Computed values

At the PBEsol level, As2 Mo2 P1 in Cm, no. 8 shows a mean atomic volume of 16 Å3/atom.
At the r2SCAN+rVV10 level, Ba3 Na1 O12 Sr1 Ta3 in R-3m, no. 166 shows an average electron effective mass of 0.83 m₀.
At the r2SCAN level, Cd1 Mg5 Te6 in Cm, no. 8 shows a calculated Eg of 2.6 eV.
According to r2SCAN+D3(BJ), the (11-20) surface of InAl3PAs3 in P3m1 (4.0 Å film) has a calculated min. direct gap of 2.416 eV.
According to r2SCAN+rVV10, V_Ti^{0} in Mo1 Ru1 Ti2 in P4/mmm, no. 123 (32-atom simulation cell) has a density of states within about 0.4 eV of the Fermi energy of 0.751 states/eV per atom.
According to r2SCAN, Sn1 V5(100) surface in Cmmm, no. 65 (8.7 Å thick) has a surface formation energy of 2.3 J/m².
According to PBEsol, a neutral Ni vacancy in Co3Ni3Cu in P63/m (28-atom cell) has a density of states within about 0.4 eV of the Fermi energy of 1.138 states/eV per atom, a spin polarization around the Fermi energy of -68.42 %, a cell spin magnetic moment of 27.03 μB and a maximum local spin moment of 1.749 μB.
According to HSE06, Sc2Al3Si2 in C2/m has a calculated Eg of 0.0 eV.
According to r2SCAN+rVV10, Fe_V in VSe (vanadium monoselenide) in Cmcm, no. 63 (on 1 of 16 sublattice sites) has a calculated largest gap near EF of 0.746 eV and a calculated HOMO-LUMO energy gap ΔEHL of 0.746 eV.
According to r2SCAN+D3(BJ), Ir_La^{0} in Ge2 Ir1 La1 Si1 in I4mm, no. 107 (25 atoms per supercell, pure elements as reference) has a formation enthalpy of 5.5 eV.
According to HSE06, Al substituting for Hg in CuHgF5 in C2/m (1 in 4) (remark: doubtful) has a calculated largest gap near EF of 1.973 eV.
At the r2SCAN level, Ru_Al in Al6 Ge5 in R-3c, no. 167 (on 1 of 24 sublattice sites) shows a substitution energy E_sub of 1.2 eV.
At the PBEsol level, Cu1 Ni3 Pd1 in Cmcm, no. 63 shows a magnetic moment of 0.4 μ_B/atom.
At the r2SCAN+D3(BJ) level, a sheet of AlB7N4P4 in Cm (1 layer) shows a calculated Eg of 0.0 eV.
According to HSE12, Al3 As4 In2 P1(010) surface in Cm, no. 8 (4.1 Å thick) has an E_vac − E_CBM of 3.3 eV.
At the AM05 level, CaNiN in P42/mmc shows a density of states within about 0.4 eV of the Fermi energy of 0.481 states/eV per atom.